First-principles data

Formula & Space group & System & Functional & Result & observed \\
\hline
tetragonal Co2B & I4/mcm & double counting: fixed, kelvin: 600 & r²SCAN+DMFT at 600 K with a fixed double counting, paramagnetic & paramagnet's gap by DMFT 0.0 eV & Co2B (I4/mcm): band gap 0 eV (a metal, no gap) \\
orthorhombic TiV2C2 & Immm & - & PBEsol+DMFT at 600 K with a fixed double counting, paramagnetic & paramagnet's gap by DMFT 0.0 eV; mass enhancement by DMFT 1.20; electronic heat capacity coefficient γ by DMFT, per formula unit 5.3 mJ/(mol K²); largest instantaneous local moment along one axis by DMFT 1.76 μB; paramagnet's largest lasting local moment along one axis by DMFT 0.11 μB & - \\
cubic TaMn & Pm-3m & - & PBEsol+DMFT at 600 K with a fixed double counting, paramagnetic & paramagnet's gap by DMFT 0.0 eV; mass enhancement by DMFT 1.17; electronic heat capacity coefficient γ by DMFT, per formula unit 1.3 mJ/(mol K²); largest instantaneous local moment along one axis by DMFT 1.75 μB; paramagnet's largest lasting local moment along one axis by DMFT 0.06 μB & - \\
orthorhombic Mn3Co3Ga2 & Pmmm & - & r²SCAN+DMFT at 600 K with a fixed double counting, paramagnetic & paramagnet's gap by DMFT 0.0 eV; largest instantaneous local moment along one axis by DMFT 3.40 μB; paramagnet's largest lasting local moment along one axis by DMFT 3.14 μB & - \\
monoclinic Ti4Ta2C5 & C2/m & - & r²SCAN+DMFT at 600 K with a fixed double counting, paramagnetic & paramagnet's gap by DMFT 0.0 eV; mass enhancement by DMFT 1.08; electronic heat capacity coefficient γ by DMFT, per formula unit 8.3 mJ/(mol K²); largest instantaneous local moment along one axis by DMFT 1.51 μB; paramagnet's largest lasting local moment along one axis by DMFT 0.04 μB & - \\
Ni5Ge2 & P63cm & - & r²SCAN+DMFT at 600 K with a fixed double counting, paramagnetic & paramagnet's gap by DMFT 0.0 eV; mass enhancement by DMFT 1.39; electronic heat capacity coefficient γ by DMFT, per formula unit 12.2 mJ/(mol K²); largest instantaneous local moment along one axis by DMFT 0.99 μB; paramagnet's largest lasting local moment along one axis by DMFT 0.08 μB & - \\
FeAlTiO5 & Cmc21 & double counting: following, bands: pbesol, kelvin: 600 & PBEsol+DMFT at 600 K with no U on the anions, paramagnetic & paramagnet's gap by DMFT 1.73 eV; paramagnet's largest lasting local moment along one axis by DMFT 4.59 μB; largest instantaneous local moment along one axis by DMFT 4.63 μB & - \\
Ti3Mo3B4 & Amm2 & - & r²SCAN+DMFT at 600 K with a fixed double counting, paramagnetic & paramagnet's gap by DMFT 0.0 eV; mass enhancement by DMFT 1.10; electronic heat capacity coefficient γ by DMFT, per formula unit 8.6 mJ/(mol K²); instantaneous local moment by DMFT 1.704 μB; lasting local moment by DMFT 0.10 μB & - \\